{"compound": "Ca2Pt3CuGa4", "space_group": "P-4m2", "method": "r2SCAN", "unscreened intraband plasma energy [eV]": 4.87, "smallest principal Drude plasma energy ħω_p [eV]": 3.75, "lowest plasmon frequency [eV]": 13.82, "−ε′/ε″ (633 nm)": 1.1, "solar absorptivity of the opaque material [%]": 29, "luminous transmittance of a 10 nm thick film [%]": 36}